{"compound": "InGa5P2As4", "space_group": "P3m1", "system": "neutral Ga vacancy (site 2 of 5), 36-atom cell, from the pure elements", "method": "PET-OMat-S (machine-learned potential)", "formation enthalpy [eV]": 3.25}
{"compound": "Ga8TeSe7", "space_group": "P3m1, No. 156", "system": "V_Ga^{0} (site 1 of 8), 48-atom cell, chemical potentials of the pure elements", "method": "MACE-MPA-0 (machine-learned potential)", "remark": "doubtful: it includes the strain energy of another functional's geometry", "formation enthalpy [eV]": 2.13}